Simulation summary

With rev-vdW-DF2//r2SCAN+rVV10, we obtain for tetrakis(dimethylamido)molybdenum adsorbed on a full inhibitor layer of acetic acid (bound by AcOH + NH2* → C2H3O2* + NH3; 4.3 per nm²), less one molecule per cell, on a-Si3N4 slab terminated by NH2 (4.3 nm⁻²) and NH (4.3 nm⁻²) (1.16 nm² of surface per supercell) (remark: not checked against measurements; one patch of a glass that a learned potential made; the slab has a lower form) a molecular adsorption energy (negative if bound) of -0.67 eV.
With optB88-vdW//r2SCAN+rVV10, we obtain for MoO2Cl2 adsorbed on a full inhibitor layer of butanethiol (bound by BuSH → C4H9* + S* + ½ H2; 2.7 per nm²) on bare W(110) (1.48 nm² cell) (remark: not checked against measurements; the adsorbed precursor is ionized, so this holds only at about one per cell) a molecular adsorption energy (negative if bound) of -1.00 eV.